DFT results

With HSEsol, we obtain for MgHgSn<sub>2</sub>As<sub>2</sub>P<sub>2</sub> (C2) a conduction-band effective mass of 0.07 mₑ.
Calculations on SrCaAg4S4 (C2/m) with MS-B86bl yield a hole effective mass (harmonic mean over directions) of 0.459 mₑ.
Calculations on Ag<sub>4</sub>Cd<sub>2</sub>InGa (Cmmm) with r2SCAN (remark: doubtful: two programs disagree under PBEsol) yield a cell length b of 7.674 angstrom.
With HSE06, we obtain for KAgC<sub>2</sub> (P4/mmm) a lowest q = 0 optical phonon frequency ν<sub>opt</sub> (minus sign if imaginary) of 66.72 1/cm.
With r2SCAN+D3(BJ), we obtain for MgI2 (R-3m) a lowest q = 0 optical phonon frequency ν<sub>opt</sub> (minus sign if imaginary) of 65.33 1/cm, an average κ<sub>L</sub> at 300 K of 2.759 W m⁻¹ K⁻¹, a 300 K lattice thermal conductivity (LTC) transverse to the c axis of 3.851 W m⁻¹ K⁻¹ and a lattice thermal conductivity (κ<sub>xx</sub> + κ<sub>yy</sub> + κ<sub>zz</sub>)/3 at 300 K with one isotope per element of 2.761 W m⁻¹ K⁻¹.
With LDA, we obtain for V<sub>4</sub>ZnGeC<sub>2</sub> (P-6m2) a formation energy from the elements of -0.49 eV atom⁻¹.
With PBEsol, we obtain for SbBPAs (Pmm2) (remark: without LO-TO splitting) a highest-frequency Γ mode without LO–TO splitting of 800 1/cm.
With AM05, we obtain for Re3FeB4 (Pm) an electronic density of states near the Fermi level (within about 0.4 eV) of 0.590 states/eV per atom, an electron spin polarization in an energy window around E<sub>F</sub> of -20.31 % and a maximum local spin moment of 1.861 μ_B.
With BLYP, we obtain for MoNi2Al (P4/mmm) (remark: doubtful) an average band velocity magnitude at E<sub>F</sub> of 3.297 10⁵ m/s.
Calculations on Sr<sub>3</sub>Ti<sub>2</sub>ZrO<sub>9</sub> (P-3m1) with PBEsol yield a lowest q = 0 optical phonon frequency ν<sub>opt</sub> (minus sign if imaginary) of -35.08 1/cm, a mean electronic dielectric constant ε<sub>∞</sub> of 5.628, a long-wavelength refractive index n<sub>∞</sub> averaged over polarisation directions of 2.372 and a birefringence (n<sub>e</sub> − n<sub>o</sub>) of -0.003.
With rVV10+SOC, we obtain for MgIrCuGa (F-43m) a C44 of 71.79 GPa and a Poisson's ratio (Voigt–Reuss–Hill average) of 0.413.
With LDA, we obtain for Ta<sub>3</sub>NbCo<sub>2</sub> (Fmm2) an electronic density of states near the Fermi level (within about 0.2 eV) of 0.805 states/eV per atom.